With r2SCAN-L, we obtain for ZrTa$_{2}$SiC$_{2}$ (P6$_{3}$mc, no. 186) (with the lattice vectors of ZrTa$_{2}$AlC$_{2}$) an electronic density of states near the Fermi level (within about 0.4 eV) of 0.387 states/eV per atom. Calculations on Fe$_{2}$Pd$_{3}$Zn (P4/mmm, no. 123) with PBEsol+SOC yield an electronic density of states near the Fermi level (within about 0.4 eV) of 0.664 states/eV per atom, a max. atomic spin moment m$_{s}$ of 2.995 μ_B and a maximum absolute local orbital moment of 0.076 μ_B.